Q: What does r2SCAN give for neutral P on the N site (PN) in Al₂NP in P3m1 (72-atom cell)?
A: The calculated HOMO-LUMO energy gap ΔEHL is 0.052 eV.

Task: estimate the PBE+D3(BJ) result for Si at the Al position (SiAl) in ordered In₀.₅Al₀.₅Sb in P3m1 (under -1.2% of biaxial strain in the (0001) plane, 1 in 9).
Answer: calculated HOMO-LUMO energy gap ΔEHL 0.000 eV

Q: What does PW91 give for ordered Ge₀.₈₇₅Si₀.₁₂₅ in P3m1?
A: The calculated HOMO-LUMO energy gap ΔEHL is 0.024 eV.

Q: What does r2SCAN give for a neutral Fe-on-Cu antisite in CuFeMn2O6 in R3 (40-atom cell) (remark: doubtful: the moment doesn't fit the electron count, so bands are partly filled on this k-mesh)?
A: The calculated HOMO-LUMO energy gap ΔEHL is 0.000 eV.

Task: estimate the PBEsol result for Ge at the In position (GeIn) (site 3 of 3) in ordered Ga₀.₄In₀.₆As in Cm (1 in 9).
Answer: calculated HOMO-LUMO energy gap ΔEHL 0.000 eV

Q: What does LDA give for Ge at the As position (GeAs) in CuAu-I ordered In₀.₅Ga₀.₅As (1 in 16)?
A: The calculated HOMO-LUMO energy gap ΔEHL is 0.000 eV.

Q: What does PBE0@PBE give for Na3BiO4 in P2/c?
A: The calculated HOMO-LUMO energy gap ΔEHL is 3.327 eV.

Task: estimate the RPBE result for Ga at the Si position (GaSi) (site 2 of 2) in Ge₅Si in R3 (1 in 4).
Answer: calculated HOMO-LUMO energy gap ΔEHL 0.000 eV